Crystal; Symmetry; Theory; Result; expt.
TiMnNa2S4; P2/m, #10; DFT-r2SCAN; atomic volume 18.8 Å3/atom; -
CdCs2I2Br2; Ama2, #40; r2SCAN+rVV10; atomic volume 44.0 Å3/atom; -
SnNiRh2; Fm-3m, #225; DFT-PBE; "maximum atomic magnetic moment μ_max 0.67 μ_B; saturation magnetisation μ_0M_s 0.21 T; abs((N_↑ − N_↓)/(N_↑ + N_↓)) at EF 83 %; energetic preference for ferromagnetism over the lowest-lying alternative ordering 20 meV per magnetic atom"; saturation moment per atom 0.15 μB (L2_1 Heusler, 4.2 K, in 66 kOe field)
Pt3BrCl5; C2, #5; HSE06, on the structure from rev-vdW-DF2, of the electrons alone; "n (HSE06) 2.096; HSE06 birefringence 0.628"; -